Computed values

- TaTiSe in P4/nmm, tetragonal: G0W0 from r2SCAN G0W0 electron lifetime at 2 eV 4.6 fs, G0W0 electron inelastic mean free path at 2 eV 1.3 nm, G0W0 electron inelastic mean free path at 5 eV 0.4 nm, inelastic lifetime τ of 2 eV holes in the G0W0 approximation 3.7 fs, G0W0 hole inelastic mean free path at 2 eV 1.2 nm
- In8SiO14 in Pmc21, orthorhombic: r2SCAN volume per atom 15.1 Å³/atom
- BeZnTe2 in I-42d, tetragonal, temperature: 300, grain: 20: r2SCAN+rVV10 r2SCAN BTE lattice thermal conductivity along c at 300 K 15.88 W/mK
- Al2SiTe in I-42d, tetragonal: Boltzmann equation in r2SCAN off-diagonal fraction κ_OD/κ_L at 300 K (BTE, r2SCAN) 0.67 %, ratio of κ_L in the most conductive direction to that in the least conductive at 300 K (Boltzmann transport, r²SCAN) 1.11, smallest principal value of the lattice thermal conductivity tensor at 300 K from the Boltzmann transport equation with r²SCAN 14.78 W/mK, mean ratio of phonon line width to phonon frequency at 300 K (DFT-BTE, r2SCAN) 0.67 %, directionally averaged lattice thermal conductivity κ_L at 300 K from the r2SCAN phonon BTE 15.83 W/mK, average lattice thermal conductivity at 300 K for a grain size of 50 nm (r2SCAN) 4.5 W/mK
- Na2ZrO6H6 in R-3, rhombohedral: r2SCAN+rVV10 volume per atom 9.5 Å³/atom
- RbCO2N3 in Pm, monoclinic: HSE06 calculated band gap E_g 4.72 eV
- MgHgSeS in P3m1, (10-10) surface: r2SCAN γ_surf 0.33 J/m2
- RhTe6I3 in R-3c, rhombohedral: r2SCAN's bands fitted to HSE06's (with spin-orbit coupling) E_g used (HSE06+SOC) 1.29 eV
- Ti4CaSr3O12(20-3) surface in C2, monoclinic: r2SCAN+rVV10 IP 5.74 eV
- Fe5(PO4)4 in P-1: PBEsol+DMFT at 600 K with no U on the anions (remark: with a gap that is probably too wide) E(α = 5 μm⁻¹) in DMFT (insulator) 5.3 eV, optical absorption coefficient α at λ = 633 nm (DMFT) 0.0 per μm, 633 nm optical reflectivity within DMFT 7 %, α_sol (200 nm insulator film, DMFT) 0.00 %
- Ruddlesden-Popper SnBa2O4: Boltzmann equation in r2SCAN off-diagonal fraction κ_OD/κ_L at 300 K (BTE, r2SCAN) 3.45 %, ratio of κ_L in the most conductive direction to that in the least conductive at 300 K (Boltzmann transport, r²SCAN) 1.33, smallest principal value of the lattice thermal conductivity tensor at 300 K calculated with the r²SCAN functional 5.01 W/mK, mean ratio of phonon line width to phonon frequency at 300 K (DFT-BTE, r2SCAN) 2.33 %, directionally averaged lattice thermal conductivity κ_L at 300 K from the r2SCAN phonon BTE 6.11 W/mK
- AgRhZr4 in P4/mmm, tetragonal: r2SCAN, from the Fermi surface direction-averaged plasma frequency 3.57 eV
- Zr3Rh3Al in Cmcm: linear response in r2SCAN electron-phonon coupling constant λ 0.61
- Mn3KO6 in C2/c, monoclinic: r2SCAN+U mass density 3.51 g cm⁻³, decomposition energy (negative if stable) 8 meV/atom
- orthorhombic Ni3As2O8: Meep, on r2SCAN+U with the gap of HSE06 extinction ratio of the wire-grid polarizer at 193 nm 19.6 dB, WGP transmittance T at λ = 193 nm 38 %
- BeY2O4 in Pnma, orthorhombic: a fit to the RPA's screening (on r2SCAN's bands) reciprocal screening length 1.40 Å⁻¹
- Ag3Mg5(101) surface in I4/mcm, tetragonal: r2SCAN work function Φ 3.95 eV
- CuBiO2 in P21/m, monoclinic: rev-vdW-DF2 net magnetization 0.00 μ_B/atom
- Ca5Ga6O14 in Cmc21: PBE0 calculated minimum direct energy gap 5.63 eV, calculated E_g (with SOC) 5.63 eV, mass density 4.10 g cm⁻³, decomposition energy (negative if stable) -2 meV/atom
- IrYGe2 in Immm, orthorhombic: r2SCAN mass density 9.34 g cm⁻³, decomposition energy (negative if stable) -29 meV/atom, cohesion energy 5.63 eV/atom, DOS at the Fermi level 0.29 per eV per atom
- Sm2V2O7 in Fd-3m: r2SCAN+U elastic shear modulus 88 GPa, Young's modulus (Y) 231 GPa
- KAg3TeSe in P-1, wavelength: 780, thickness: 2000, diameter: 20, bias: 3, gap: HSE06, bands: semilocal: AMSET (on r2SCAN's bands) photodiode electron mobility μ_n 123.5 cm²/(V s), μ_h (photodiode) 12.7 cm²/(V s)
- InCdAsS(100) surface in Pca21, orthorhombic: r2SCAN γ_surf 0.45 J/m2
- Sm2O2CN2 in P-3m1, trigonal: r2SCAN largest eigenvalue of κ_lat (r2SCAN, phonon BTE, T = 300 K) 10.77 W/mK